Simulation summary

1. diamond-cubic Ge, complex formed by a Ga substitutional and an In substitutional, overall spin moment 0 μB when the defect charge is 0, 1 μB when it is -1: HSE (remark: the pair isn't bound at some charges; from an extrapolated curve; such barriers missed their lab check, and real ones can be far lower) classical electron capture barrier at charge 0 from the configuration coordinate diagram 0.25 eV, non-radiative electron-capture barrier by Marcus theory, starting from charge state 0 0.48 eV, classical barrier for hole capture at charge state -1 (configuration-coordinate diagram) 0.01 eV, Eb (Marcus), hole capture, q = -1 0.00 eV
2. sinoite (Si2N2O), interstitial Al diffusion, path: the lowest for long-range travel along one line, charge +3: r²SCAN (remark: not checked against measurements) migration barrier 0.82 eV, activation volume for migration (positive when the barrier increases with pressure) 16.1 Å^3, rate of change of the diffusion barrier with equibiaxial tensile strain in the (001) plane -195 meV/%, strain derivative of the migration barrier for uniaxial stress along [100] (tensile strain positive) 65 meV/%
3. gas-phase reaction MoOCl4 + SiF(OH)(OSiH3)2 → Mo(OSiF(OSiH3)2)(OH)Cl4, second reactant: a molecular model of a silanol beside a fluoride; surface modeled: silica: PW6B95-D3(BJ)//ωB97X-D3(BJ) (remark: not checked against measurements) molar reaction enthalpy ΔrH at T = 298 K 14.9 kJ mol⁻¹
4. A-La2O3, complex formed by an Y-for-La substitution and a H interstitial, charge -1, atom: O with 1 Y at 2.35 Å and 3 La at 2.35 to 2.39 Å, 2.4 Å from the defect: r²SCAN ground-state Bader charge of O -1.38 e, Bader charge difference Δq of O (defective minus pristine crystal) -0.02 e
5. H-saturated Si(100)-2×1 (two H per dimer, one on each Si), those unreacted Si-H bonds that were held in place (3 per cell) around the step Si-H* + Ir(acac)3 → Si-Ir(acac)2* + Hacac, in-plane cell area of 1.2 nm²: finite-field PBEsol (remark: not checked against measurements; each bond is taken as a local mode) total IR absorption intensity of these bonds' stretches in the step's initial state (E-field along the surface normal) 41 km/mol
6. 4H-SiC (P6_3mc, hexagonal), complex formed by antisite C on the Si sublattice and a Cl-for-C substitution, 4H polytype, charge 0, spin 1/2, on the hexagonal site of C and the quasi-cubic site of Si, about Cs symmetry, nucleus: C with 4 Si at 1.83 to 1.91 Å, 1.83 Å from the atom with the most spin, mean of 2 alike: DD-PBE0 on HSE06 geometries ¹³C isotropic hyperfine parameter a_iso 23.2 MHz, dipolar ¹³C hyperfine coupling constant T (A∥ = a_iso + 2T) 2.09 MHz, integrated spin magnetization in the atom's Voronoi volume 0.031 electrons
7. pristine (0001) facet of α-phase Al2O3, C atom (bonded to O and Co, and to O of the surface) of intact adsorbed dicobalt hexacarbonyl tert-butylacetylene, adsorbate coverage of 0.73 per nm²: HSE06 ΔSCF on r2SCAN+rVV10 geometries (remark: not checked against measurements; a bond of the surface opens; less sure, as electrons probably drifted into a level that the hole pulls down) core-level C 1s binding-energy shift (relative to C bonded to O and Co in gaseous CCTBA, a mean over 6 such atoms) 0.01 eV
8. amorphous SiO2 with 4.1 OH/nm², band of the bend of OH bonded to Si (mixed with the motion of the slab's own bonds; the 3rd highest in wavenumber of 3 such; one mode per cell) at the reacting site before the step O-H* + SiMe3(NEt2) → O-SiMe2(NEt2)* + CH4, in-plane cell area of 1.5 nm²: rev-vdW-DF2 (remark: such values missed their lab check in r2SCAN+rVV10; one small patch, and a learned potential made the glass; less sure, as it couples to atoms that were held) harmonic normal-mode frequency 818 1/cm
9. the reaction Ru(chd)(CO)3* + O* → Ru(CO)3* + cyclo[CH(O)CH2CH2CHCHCH]* on Ru(10-15), chd: 1,3-cyclohexadiene: harmonic transition-state theory on r2SCAN+rVV10//rev-vdW-DF2 (remark: the same calculation in rev-vdW-DF2 missed its lab check on barriers; the barrier may be far too high, as the path may not begin at the reactant's lowest pose; only an estimate, as no saddle converged) common logarithm of the rate constant of the forward reaction in s⁻¹ per site, at 200 °C and unit coverages -18.9, common logarithm of the rate constant of the forward reaction in s⁻¹ per site, at 300 °C and unit coverages -13.0, common logarithm of the rate constant of the forward reaction in s⁻¹ per site, at 400 °C and unit coverages -8.9
10. (0001) face of beta-Si3N4 carrying 6.0 NH2 sites and 6.0 NH sites per nm², band of the bend of NH bonded to two Si (one mode per cell) at the reacting site after the step N-MoF5* + NH3 → N-MoF4(NH2)* + HF (earlier: MoF6 binds at N-H and loses F as HF; one surface proton had also moved), in-plane cell area of 1.5 nm²: GGA-PBEsol (remark: not checked against measurements; the product may have lower forms) IR intensity per cell from the dynamic dipole normal to the surface 2.4 km/mol
11. CuAu-I ordered InGaAs2, Fe-for-Ga substitution, overall spin moment 5 μB when the defect charge is 0, 4 μB when it is -1: HISS (remark: a lower electronic state was found; such values missed their lab check) energy released on relaxing charge state 0 from the equilibrium geometry of charge state -1 to its own 0.11 eV, Huang–Rhys factor in charge state 0, starting from the geometry of charge state -1 5.2, ħΩ (charge 0, 0/-1 configuration coordinate) 19 meV, energy released on relaxing charge state -1 from the equilibrium geometry of charge state 0 to its own 0.11 eV, Huang–Rhys factor in charge state -1, starting from the geometry of charge state 0 5.2, ħΩ (charge -1, 0/-1 configuration coordinate) 20 meV
12. interstitial Mo in amorphous SrTiO3, averaged over the lowest-energy site in each cell: PBEsol on r2SCAN geometries (remark: not checked against measurements; a learned potential made the glass; this method may prefer other sites) transition level ε(5+/6+) measured from the VBM 1.07 eV, transition level ε(4+/5+) measured from the VBM 1.56 eV, transition level ε(3+/4+) measured from the VBM 2.06 eV, transition level ε(+/3+) measured from the VBM 2.34 eV
13. cyclo[CH(SiH3)CHCHCHCH] on the Si-terminated (021) surface of ZrSi2 (c < a < b setting): detailed balance with unit sticking on r2SCAN+rVV10//rev-vdW-DF2 (remark: the same calculation in rev-vdW-DF2 missed its lab check on binding energies) log₁₀ of the desorption rate coefficient in s⁻¹ at 200 °C 2.1, log₁₀ of the desorption rate coefficient in s⁻¹ at 300 °C 4.9, log₁₀ of the desorption rate coefficient in s⁻¹ at 400 °C 6.8
14. Mg3CdTe4 (P-43m), Si on Te's site, an ordered alloy: DD-RSH-CAM minimum Si–Te interatomic distance in charge state +4 2.64 Å, magnitude of the Si displacement from its lattice site for defect charge +4 2.39 Å, minimum Si–Cd interatomic distance in charge state +2 2.49 Å, magnitude of the Si displacement from its lattice site for defect charge +2 2.34 Å, minimum Si–Cd interatomic distance in charge state 0 2.60 Å, magnitude of the Si displacement from its lattice site for defect charge 0 0.10 Å
15. nitrogen substituting for oxygen together with added hydrogen near the amorphous Al2O3/amorphous InGa3Zn2O8 interface, 0.2 Å into the a-InGa3Zn2O8 from interface 1: HISS (remark: one site in one model; a metastable level in HSE06; the passivant doesn't stay bonded at the defect; includes a wider rearrangement of the stack; its depth differs with its charge; the same calculation in HSE06 missed its lab check) trap energy ET − EV for the +2/+1 transition, with respect to the a-InGa3Zn2O8 valence band 2.69 eV
16. an extra Br atom in amorphous Ti37Al27C36, in one cell, at the highest saddle of the easiest endless path, with nearby atoms Al 2.35, Ti 2.44, Al 2.60, Ti 2.64, Al 2.69 Å away, without zero-point energy: r²SCAN (remark: not checked against measurements; a most stable site has a host atom moved to another place, and a lower one may have been missed; for H in metallic glasses such barriers are mostly above the measured ones; a learned potential made the glass) diffusion energy barrier 4.29 eV